Compound, Space group, Theory, Calculated band gap [eV]
HgInSBr, P3m1, r²SCAN+rVV10, 1.48
MnPaP2N6, "C2/c, No. 15", HSE06, 2.21
LaCoGa4, "Cmcm, No. 63", r²SCAN, 0.00
Mn2ZnN, "Cmcm, No. 63", r²SCAN, 0.00
RbNa3Cu2As2, Pm, HSE06, 1.07
CrPd4Au3, Pmma, r²SCAN, 0.00
NaCaPuCl6, P-31c, HSE06, 3.67
Tl2Pu2HfSe6, "C2/m, No. 12", r²SCAN+rVV10, 0.51
Li4Ga3Si3O12Br, P-43n, HSE06, 5.61
La2AlSi, "Pmc2_1, No. 26", r²SCAN, 0.00
Zn2V3O8, "R-3m, No. 166", r²SCAN+U, 1.13
Na2TlBiSe4, "P2/m, No. 10", HSE06, 0.40